Simulation summary

Formula	Space group	Case	Theory	Remark	Result
YFeGe2	R-3m	(11-20) surface, 6.0 Å thick	PBEsol+DMFT	not the ground state	highest long-lived on-site d-electron moment in the paramagnetic (PM) phase 1.891 μ_B; largest instantaneous d-shell magnetic moment 2.341 μ_B; m*/m_band 3.180
Au5Cu4Al	P4/mmm	Au-site Hg (Hg_Au) (next to 2 Au and 8 Cu), 1/20 substitution	r2SCAN+SOC	-	electronic DOS in a window of about ±0.4 eV centered on the Fermi energy 0.280 states/eV per atom